{"compound": "HF-mediated Si–O bond scission in the SiO2 model cluster Si(OH)3-OSiH3 in water", "system": "with 4 extra explicit water molecules and 1 M etchant, via an associative route", "method": "ωB97M-V/SMD//B3LYP-D4", "remark": "this method missed its lab check; in ωB97M-V/SMD it lies below a neighboring minimum, so is no barrier from that side", "ΔG(separated reactants → TS2) at 25 °C (H transfer) [kJ mol⁻¹]": 39.7, "ΔG‡ for Si-O bond cleavage via TS3 measured from the separated reactants at 25 °C [kJ mol⁻¹]": 38.3}
{"compound": "beta-Si3N4 (0001) surface, 6.0 NH2/nm² + 6.0 NH/nm²", "system": "reaction N-H* + SiMe3(NEt2) → N-SiMe3* + HNEt2 (first ligand exchange), 1.50 nm² supercell", "method": "ωB97M-V//r²SCAN+rVV10 with a CCSD(T) cluster correction", "remark": "r2SCAN+rVV10 missed its lab check on barriers; a higher saddle may lie on the way", "transition-state energy relative to the adsorbed state [eV]": 1.85, "transition-state energy relative to the separated reactants [eV]": 1.17}
{"compound": "hafnia", "space_group": "P2_1/c, #14", "system": "monoclinic baddeleyite phase, a < b < c, β = 100°, [10-1] tension, all other stress components relaxed", "method": "r²SCAN", "strain perpendicular to both the pulling direction and [010] at 1% axial extension [%]": -0.1, "strain perpendicular to both the pulling direction and [010] at 2.5% axial extension [%]": -0.5, "strain perpendicular to both the pulling direction and [010] at 5% axial extension [%]": -1.2, "strain perpendicular to both the pulling direction and [010] at 7.5% axial extension [%]": -2.0, "strain perpendicular to both the pulling direction and [010] at 8.8% axial extension [%]": -2.4, "strain perpendicular to both the pulling direction and [010] at 10% axial extension [%]": -2.9}
{"compound": "WC-type tantalum nitride", "system": "sulfur-on-tantalum substitution", "method": "r²SCAN", "remark": "not checked against measurements", "lowest eigenvalue of the elastic dipole tensor (positive for lattice expansion) [eV]": 3.2, "median of the three elastic dipole tensor eigenvalues (positive when the crystal tends to expand) [eV]": 5.8, "largest principal value of the elastic dipole tensor (positive for lattice expansion) [eV]": 5.8}
{"compound": "short-circuited MoSi2(110)/wurtzite AlN(0001)/MoSi2(110) capacitor", "system": "8 cation planes thick, tetragonal MoSi2 strained to fit the film, abrupt single-domain model, planes counted from the interface that the polarization points away from", "method": "r²SCAN+rVV10", "remark": "not checked against measurements; an electrode reconstructed", "layer-resolved out-of-plane cation–anion polar shift (cation layer 7) [angstrom]": 0.59, "layer-resolved out-of-plane cation–anion polar shift (cation layer 8) [angstrom]": 0.62}
{"compound": "densified amorphous SiO2", "system": "reaction Si-O + HF → Si-F + H-O of one molecule with one Si-O bond, at one 1.63 Å bond picked as typical, with the attacked Si bonded to 4 O, and the leaving O to 2 Si at an angle of 148° to the bond", "method": "rev-vdW-DF2 on r²SCAN+rVV10 geometries", "remark": "not checked against measurements; the glass is a bond-switching model", "reactant complex energy with respect to the isolated molecule and the empty glass [eV]": 0.80}
{"compound": "aqueous reaction Si(CH3)3(OSi(CH3)2(OSi(CH3)3)) + H2O → Si(OH)(CH3)3 + Si(CH3)3(OSi(OH)(CH3)2)", "system": "undissociated species, c = 1 mol/L, pure H2O as implicit solvent only", "method": "ωB97M-V/C-PCM//B3LYP-D4", "remark": "checked against only a few measurements", "reaction Gibbs energy ΔrG at 25 °C [kJ mol⁻¹]": 3.9}
{"compound": "gas-phase dissociation Ti(NEtMe)4⁺ → Ti(NEtMe)3 + NEtMe⁺ (rearranged)", "method": "ωB97M-V//ωB97X-D3(BJ)", "remark": "not checked against measurements", "reaction energy for dissociation at 0 K [eV]": 1.75}